Computed values

wurtzite GaN in P63mc, Zn on Ga's site next to interstitial F, charge 0, atom: N with 1 F at 1.53 Å and 3 Ga at 1.94 to 2.00 Å, 1.5 Å from the defect by HSE06 ΔSCF on r2SCAN geometries (remark: such values missed their lab check) -> N 1s XPS chemical shift relative to the defect-free host 2.26 eV
clean 4H-SiC(11-20) surface, N atom (bonded to 2 H and C, and to Si of the surface) of intact adsorbed aniline, 0.93 nm⁻² coverage by r2SCAN ΔSCF on r2SCAN+rVV10 geometries (remark: not checked against measurements) -> N 1s CLS vs. N bonded to 2 H and C in gaseous benzenamine 0.44 eV, initial-state part of the N 1s shift (relative to N bonded to 2 H and C in gaseous aniline) 2.64 eV, final-state (screening) part of the N 1s shift (relative to N bonded to 2 H and C in gaseous aniline) -2.20 eV